Simulation summary

Within rev-vdW-DF2, SnGe3S2Se2 (Pm) is found to have a volume of 23.4 Å³ per atom.